O vacancy with added H near the amorphous Al2O3/amorphous SiO2 interface, 1.2 Å into the amorphous Al2O3 from interface 1 by r2SCAN (remark: one site in one model; a metastable level in HSE06; the same calculation in HSE06 missed its lab check) => E(0/-1) − EV, with EV of amorphous Al2O3 2.84 eV
O vacancy in the vicinity of the a-InGaZn4O7/a-Al2O3 interface, 2.1 Å into the amorphous Al2O3 from interface 2, at a site bonded to 3 Al by HSE06 (remark: one site in one model; one charge is only metastable; a nearby site is lower; a lower state of another sort isn't counted; not converged with the cell's size; a lower structure may be missing; this method missed its lab check) => E(+2/0) − EV, with EV of amorphous Al2O3 2.83 eV, trap depth below the conduction band of amorphous Al2O3, +2/0 transition 2.61 eV
In on Al's site near the interface of amorphous Al2O3 on amorphous InGaZnO4, 0.2 Å into the amorphous InGaZnO4 from interface 1, at a site bonded to 5 O by HSE06 (remark: one site in one model; a metastable level; this method missed its lab check) => E(+1/0) − EV, with EV of amorphous Al2O3 0.54 eV, trap depth below the conduction band of amorphous Al2O3, +1/0 transition 4.90 eV
near-interface O vacancy in a-Al2O3/β-Ga2O3(-201), 1.9 Å into the amorphous Al2O3 from interface 2, at a site bonded to 3 Al by HSE06 (remark: one site in one model; one charge is only metastable; a lower structure may be missing; this method missed its lab check) => E(+2/0) − EV, with EV of amorphous Al2O3 3.90 eV, trap depth below the conduction band of amorphous Al2O3, +2/0 transition 1.54 eV